First-principles data

Calculations on the (Ca_Al–Y_Al) defect complex in wurtzite aluminum nitride (charge +1, spin 1, about Cs symmetry, nucleus: Al with 4 N at 1.86 to 1.90 Å, 1.9 Å from the atom with the most spin, mean of 2 alike) with hybrid DFT (HSE06) (remark: the isotropic part lacks core polarization) yield an aluminum-27 A-tensor principal value closest to zero of -12.7 MHz, an intermediate-magnitude principal component of A(²⁷Al) of -13.9 MHz and a ²⁷Al principal hyperfine constant Aii (largest in magnitude) of -14.2 MHz. Calculations on the (C_Al–F_O) defect complex in α-alumina in #167 (charge +1, spin 1/2, about C1 symmetry, nucleus: Al with 6 O at 1.76 to 2.17 Å, 3.14 Å from the atom with the most spin) with hybrid DFT (HSE06) (remark: the isotropic part lacks core polarization) yield an aluminum-27 A-tensor principal value closest to zero of 11.8 MHz, an intermediate-magnitude principal component of A(²⁷Al) of 12.0 MHz and a ²⁷Al principal hyperfine constant Aii (largest in magnitude) of 16.0 MHz. Calculations on Al on Si's site next to Si on Hf's site in HfSiO4 in I41/amd (charge -2, spin 1/2, about C1 symmetry, nucleus: Al with 4 O at 1.72 to 1.75 Å, part of the defect, 3.34 Å from the atom with the most spin) with hybrid DFT (HSE06) (remark: the isotropic part lacks core polarization) yield an aluminum-27 A-tensor principal value closest to zero of 0.77 MHz, an intermediate-magnitude principal component of A(²⁷Al) of 1.06 MHz and a ²⁷Al principal hyperfine constant Aii (largest in magnitude) of 2.89 MHz.